DFT results

formula  symmetry  case  theory  remark  result
C3H5ClN2Se  P21/c, no. 14  -  HSE06+D3  -  mean distance from the Se site to its first shell of neighbours 1.478 Å
Hf2Co3Ni4  C2/m, no. 12  -  DFT (r2SCAN)  -  energy of formation -0.38 eV/atom
ScTlSe2O8  P-3m1, no. 164  -  DD-RSH-CAM  -  calculated smallest direct gap 7.281 eV; median energy of the optical transitions 12.20 eV
BaSiO3  P212121  +2.4% biaxial strain in the (001) plane, other dimensions held  hybrid DFT (HSE06)  -  calculated smallest direct gap 6.244 eV; median energy of the optical transitions 12.98 eV
Ru9Al  P-6m2, no. 187  -  DFT (r2SCAN)  -  density of states within about 0.2 eV of the Fermi level 0.767 states/eV per atom
Cu2ZnGaTe4  I-4, no. 82  uniaxial strain ε = +1% along [100]  DFT (r2SCAN)  -  lattice constant a 6.022 Å; lattice constant c 11.93 Å; density 5.930 g/cm³; mean distance to the nearest neighbour 2.576 Å; shortest distance from Zn to its first shell of neighbours 2.637 Å; longest distance from Zn to its first shell of neighbours 2.640 Å
MnFePtNi9  P4mm, no. 99  -  WC  -  density of states within about 0.4 eV of the Fermi level 1.140 states/eV per atom; spin polarisation near the Fermi level -33.91 %; largest spin moment on one atom 3.289 μB
Au2CoSn  Fm-3m, no. 225  -  hybrid DFT (HSE06)  not the ground state; doubtful  net moment 0.55 μB/atom
MoTi4N5  I4/mmm  -  DFT (r2SCAN)  -  bulk modulus 307 GPa
Bi2S2Se  R3m, no. 160  -  GW (G0W0 from r2SCAN)  -  calculated smallest direct gap 0.887 eV
Hf3ZrS2Se6  P3m1, no. 156  -  rev-vdW-DF2  -  calculated band gap 0.27 eV
C14H8N2  P21  at 1.5 GPa  DD-r2SCANH  doubtful: this method may have relaxed the cell to another structure than the given one  calculated smallest direct gap 4.335 eV